Compound	Space group	System	Functional	Result
gamma-CMo	P6̄m2	+3% biaxial strain in the (10-10) plane, other dimensions held	r2SCAN	density of states within about 0.2 eV of the Fermi energy 0.210 states/eV per atom; mean Fermi speed 5.353 10⁵ m/s; energy relative to the unstrained structure 50.06 meV per atom; avg. in-plane stress (+ = tension) 24.15 GPa
tetragonal HfTa₂W₅	P4̄m2	-	rev-vdW-DF2	density of states within about 0.2 eV of the Fermi energy 0.726 states/eV per atom
tetragonal Al₄CuIr₂Ru	P4mm	-	HSE06	density of states within about 0.2 eV of the Fermi energy 0.162 states/eV per atom
hexagonal GeLaNi	P6̄m2	-	HSE06	density of states within about 0.2 eV of the Fermi energy 0.592 states/eV per atom; mean Fermi speed 4.558 10⁵ m/s